Relaxed structures from a DFT study of the aqueous cleavage of the Ge-O bond of Ge(OH)F2-OGe(OH)3 (a cluster model of GeO2) by HF2⁻; 3 further explicit waters

They can include metastable forms and fragments. Learned potentials proposed many of the starting structures.

An intermediate (4 F, 2 Ge, 11 H and 8 O atoms, charge -1, singlet), relaxed in B3LYP-D4 in a continuum of water:
25
pbc="F F F"
O 1.403 1.695 -2.751
Ge 0.451 0.37 -2.044
O -0.907 -0.028 -3.124
O 1.633 -0.941 -1.954
O -0.128 0.804 -0.431
Ge -1.686 0.361 0.461
O -1.306 -1.609 0.074
F -2.656 0.317 -1.117
F -3.186 -0.279 1.3
F 1.096 -2.343 0.22
F -2.188 2.087 0.72
O 1.519 -0.755 2.043
O 2.221 1.446 0.842
O -0.76 0.266 2.081
H 0.845 2.437 -3.036
H -1.732 0.029 -2.593
H 1.471 -1.515 -1.158
H -0.346 -1.941 0.168
H 0.54 -0.379 2.139
H -1.875 -2.199 0.594
H 1.43 -1.46 1.284
H 1.327 1.403 0.422
H 2.198 2.216 1.43
H -1.356 -0.025 2.789
H 1.992 0.044 1.642

An intermediate (4 F, 2 Ge, 11 H and 8 O atoms, charge -1, singlet), relaxed in B3LYP-D4 in a continuum of water:
25
pbc="F F F"
O -0.251 0.051 -2.181
Ge 0.967 -0.858 -1.278
O 2.091 0.189 -0.385
O 1.832 -1.917 -2.408
O 0.273 -2.014 -0.138
Ge -1.185 -2.043 0.877
O -2.801 -1.56 0.296
F -0.798 -2.439 2.565
F -1.491 -3.811 0.555
F 2.064 2.701 -1.047
F 0.145 3.594 -0.188
O 1.388 0.438 2.228
O -1.544 1.62 -0.363
O -1.023 -0.17 1.478
H -0.781 0.643 -1.588
H 2.085 1.14 -0.693
H 2.405 -1.421 -3.015
H -3.261 -2.327 -0.081
H -0.103 0.067 1.837
H 1.775 0.323 1.324
H -0.971 2.43 -0.271
H -1.263 0.527 0.789
H -2.456 1.928 -0.47
H 1.11 3.16 -0.618
H 1.794 -0.253 2.774

An intermediate (4 F, 2 Ge, 11 H and 8 O atoms, charge -1, singlet), relaxed in B3LYP-D4 in a continuum of water:
25
pbc="F F F"
O 0.534 2.792 -0.429
Ge 1.006 1.454 0.653
O 2.782 1.367 0.567
O 0.658 1.861 2.334
O 0.335 -0.105 0.151
Ge -1.449 -0.41 -0.3
O -2.039 -0.973 1.347
F -1.836 1.346 0.106
F -3.088 -0.549 -1.104
F -1.016 -2.083 -0.881
F 1.294 -0.728 -3.225
O -0.836 -0.01 3.538
O 2.112 -1.546 -1.145
O -0.932 0.292 -2.189
H -0.429 2.749 -0.566
H 3.101 1.144 -0.323
H 0.121 1.157 2.797
H -2.102 -1.939 1.371
H -0.108 -0.089 -2.591
H -0.276 -0.712 3.902
H 1.444 -1.091 -0.549
H -1.652 0.121 -2.82
H 1.96 -2.5 -1.049
H -1.279 -0.416 2.744
H 1.695 -1.133 -2.34

An intermediate (4 F, 2 Ge, 11 H and 8 O atoms, charge -1, singlet), relaxed in B3LYP-D4 in a continuum of water:
25
pbc="F F F"
O 1.434 1.674 -2.747
Ge 0.475 0.342 -2.069
O -0.891 -0.029 -3.149
O 1.644 -0.978 -1.987
O -0.11 0.756 -0.449
Ge -1.673 0.33 0.405
O -1.314 -1.591 0.109
F -2.684 0.322 -1.125
F -3.109 -0.238 1.368
F 0.958 -2.419 0.095
F -2.089 2.057 0.743
O 1.591 -0.812 2.062
O 2.181 1.61 0.855
O -0.682 0.268 2.105
H 0.884 2.431 -3.003
H -1.721 0.035 -2.631
H 1.435 -1.581 -1.22
H -0.321 -1.969 0.131
H 0.247 -0.221 2.118
H -1.883 -2.169 0.643
H 1.479 -1.46 1.316
H 1.304 1.441 0.437
H 2.022 2.322 1.493
H -1.223 -0.089 2.83
H 2.045 -0.031 1.669
